{"compound": "Cd2SeTe", "space_group": "Pmn21", "system": "(100) surface, 4.5 Å film", "method": "r²SCAN", "ionization potential [eV]": 5.82}
{"compound": "MoZr5", "space_group": "P4/mmm, No. 123", "method": "HSE06", "remark": "doubtful: it includes the strain energy of another functional's geometry", "formation energy per atom [eV atom⁻¹]": 0.10}
{"compound": "Ta6S11Br", "space_group": "P3, No. 143", "system": "far configuration", "method": "r²SCAN+D3(BJ)", "average DOS within approximately ±0.4 eV of the Fermi level [states/eV per atom]": 0.512}
{"compound": "AgPt9Mg2", "space_group": "P4/mmm, No. 123", "method": "r²SCAN", "average DOS within approximately ±0.4 eV of the Fermi level [states/eV per atom]": 0.733}